{"formula": "reaction Ru(CH2CHCHCH2)(PhEt)* → Ru(CH2CHCHCH)(PhEt)* + H* on Ru(10-15) precovered with 5.9 O per nm²", "case": "1.69 nm² cell, PhEt: ethylbenzene", "xc": "harmonic transition-state theory on r2SCAN+rVV10//rev-vdW-DF2", "remark": "the same calculation in rev-vdW-DF2 missed its lab check on clean surfaces' barriers; the layer rearranges into a higher form than its reference, and a lower one may exist; the search may have missed a lower arrangement of the layer; may be too fast, as any rise to the separated fragments isn't counted", "log10 k_fwd (s⁻¹) at 200 °C": 9.6, "log10 k_fwd (s⁻¹) at 300 °C": 10.2, "log10 k_fwd (s⁻¹) at 400 °C": 10.6, "log10 γ (reaction probability per gas-phase collision with the surface, no blocking by the layer, 300 °C)": 0.0}
{"formula": "breakup of the adsorbed rhodium complex Rh(cyclo[CCHCHCHCH])(CO)2 into surface-bound Rh(CO)2 and cyclo[CCHCHCHCH] fragments on RhAl(110) terminated by aluminum and rhodium", "xc": "harmonic transition-state theory on r2SCAN+rVV10//rev-vdW-DF2", "remark": "the same calculation in rev-vdW-DF2 missed its lab check on barriers; an adsorbate's ring lies on the surface, and has nearly left its metal; the barrier may be too low, as DFT didn't follow the whole path", "log10 k_fwd (s⁻¹) at 200 °C": -1.4, "log10 k_fwd (s⁻¹) at 300 °C": 1.3, "log10 k_fwd (s⁻¹) at 400 °C": 3.2}
{"formula": "Zn–C2H5 bond cleavage in adsorbed Zn(C2H5) to give adsorbed fragments on Pt(111)", "xc": "harmonic transition-state theory on RPBE//rev-vdW-DF2", "remark": "no saddle, as the path falls straight to the products", "log10 k_fwd (s⁻¹) at 200 °C": 4.8, "log10 k_fwd (s⁻¹) at 300 °C": 5.8, "log10 k_fwd (s⁻¹) at 400 °C": 6.6, "log10 of the reverse reaction rate per site in s⁻¹ at unit coverages and 300 °C": 7.6}
{"formula": "dissociation of adsorbed SiH3N(CH3)2 into SiH2N(CH3)2* and H* on Si-terminated Mo3Si(110) bearing 3.7 PF3 per nm²", "case": "1.35 nm² cell", "xc": "harmonic transition-state theory on r2SCAN+rVV10//rev-vdW-DF2", "remark": "the same calculation in rev-vdW-DF2 missed its lab check on clean surfaces' barriers; the layer rearranges into a higher form than its reference, and a lower one may exist; may be too fast, as any rise to the separated fragments isn't counted", "log10 k_fwd (s⁻¹) at 200 °C": 12.0, "log10 k_fwd (s⁻¹) at 300 °C": 12.3, "log10 k_fwd (s⁻¹) at 400 °C": 12.4, "log10 γ (reaction probability per gas-phase collision with the surface, no blocking by the layer, 300 °C)": 0.0}
{"formula": "reaction Cu(hfac)(vtms)* → Cu(hfac)* + vtms* on Cu(111)", "case": "hfac: hexafluoroacetylacetonate, vtms: vinyltrimethylsilane, SiC5H12", "xc": "harmonic transition-state theory on optB88-vdW//rev-vdW-DF2", "remark": "the same calculation in rev-vdW-DF2 missed its lab check on barriers; only an estimate, as no saddle converged", "log10 k_fwd (s⁻¹) at 200 °C": 4.6, "log10 k_fwd (s⁻¹) at 300 °C": 5.9, "log10 k_fwd (s⁻¹) at 400 °C": 6.9, "log10 of the reverse reaction rate per site in s⁻¹ at unit coverages and 300 °C": 10.7, "log₁₀ of the surface reaction probability per collision from the gas phase at 300 °C": 0.0}
{"formula": "N2H4* → 2 NH2* on Cl-precovered Mo(321) (7.2 Cl/nm²)", "case": "1.11 nm² cell", "xc": "harmonic transition-state theory on r2SCAN+rVV10//rev-vdW-DF2", "remark": "the same calculation in rev-vdW-DF2 missed its lab check on clean surfaces' barriers", "log10 k_fwd (s⁻¹) at 200 °C": 7.5, "log10 k_fwd (s⁻¹) at 300 °C": 8.6, "log10 k_fwd (s⁻¹) at 400 °C": 9.3, "log10 of the reverse reaction rate per site in s⁻¹ at unit coverages and 300 °C": -17.8}
{"formula": "the reaction Ru(PF3)* → Ru* + PF3* on Al/Ru-terminated RuAl(110)", "xc": "harmonic transition-state theory on r2SCAN+rVV10//rev-vdW-DF2", "remark": "the same calculation in rev-vdW-DF2 missed its lab check on barriers; the slab's lower magnetic state isn't used", "log10 k_fwd (s⁻¹) at 200 °C": 10.5, "log10 k_fwd (s⁻¹) at 300 °C": 10.8, "log10 k_fwd (s⁻¹) at 400 °C": 11.0, "log10 of the reverse reaction rate per site in s⁻¹ at unit coverages and 300 °C": 5.3}
{"formula": "reaction HN(CH3)2* → N(CH3)2* + H* on Al-terminated D023-ZrAl3(110)", "xc": "harmonic transition-state theory on optB88-vdW//rev-vdW-DF2", "remark": "the same calculation in rev-vdW-DF2 missed its lab check on barriers", "log10 k_fwd (s⁻¹) at 200 °C": 5.2, "log10 k_fwd (s⁻¹) at 300 °C": 6.6, "log10 k_fwd (s⁻¹) at 400 °C": 7.7, "log10 of the reverse reaction rate per site in s⁻¹ at unit coverages and 300 °C": -0.2, "log₁₀ of the surface reaction probability per collision from the gas phase at 300 °C": -0.2}
{"formula": "the reaction Ni(CH2CHCH2)(Cp)* → Ni(CH2CHCH2)* + (Cp)* on Al/Ni-terminated NiAl(110) precovered with 5.3 CH3 per nm²", "case": "0.94 nm² cell", "xc": "harmonic transition-state theory on RPBE//rev-vdW-DF2", "remark": "the saddle has no imaginary mode on a rigid slab; a lower path may have been missed; DFT didn't follow the whole path; may be too fast, as any rise to the separated fragments isn't counted; the reactant is unbound in this method, so this means little", "log10 k_fwd (s⁻¹) at 200 °C": -9.0, "log10 k_fwd (s⁻¹) at 300 °C": -5.3, "log10 k_fwd (s⁻¹) at 400 °C": -2.7}
{"formula": "step in which adsorbed N2H4 and adsorbed I react to give adsorbed NH2NH and adsorbed HI on Hf/N-terminated HfN(100)", "xc": "harmonic transition-state theory on rev-vdW-DF2", "remark": "this method missed its lab check on barriers; freeing the products takes more than this barrier; a lower minimum lies just before the saddle; probably too high; no saddle, and the path may rise further; a reactant or product has no intact minimum", "log10 of the forward reaction rate per site in s⁻¹ at unit coverages and 200 °C": -1.7, "log10 of the forward reaction rate per site in s⁻¹ at unit coverages and 300 °C": 1.1, "log10 of the forward reaction rate per site in s⁻¹ at unit coverages and 400 °C": 3.0}
{"formula": "formation of RhH(PF3)3* and PF3* from RhH(PF3)4* on rhodium (111) precovered with CO at an areal density of 5.7 × 10¹⁴ cm⁻²", "case": "1.57 nm² cell", "xc": "harmonic transition-state theory on RPBE//rev-vdW-DF2", "remark": "may be too fast, as any rise to the separated fragments isn't counted; the reactant is unbound in this method, so this means little", "log10 k_fwd (s⁻¹) at 200 °C": 12.1, "log10 k_fwd (s⁻¹) at 300 °C": 12.2, "log10 k_fwd (s⁻¹) at 400 °C": 12.3}
{"formula": "SiCl4* ⟶ SiCl3* + Cl* on a 17.7 nm⁻² Pt-precovered, Si-terminated PtSi(011) surface (b < a < c)", "case": "1.58 nm² cell", "xc": "harmonic transition-state theory on r2SCAN+rVV10//rev-vdW-DF2", "remark": "the same calculation in rev-vdW-DF2 missed its lab check on clean surfaces' barriers; the saddle is mainly another motion than the bond's breaking; may be too fast, as any rise to the separated fragments isn't counted", "log10 k_fwd (s⁻¹) at 200 °C": 9.4, "log10 k_fwd (s⁻¹) at 300 °C": 9.9, "log10 k_fwd (s⁻¹) at 400 °C": 10.2, "log₁₀ of the surface reaction probability per collision from the gas phase at 300 °C": 0.0}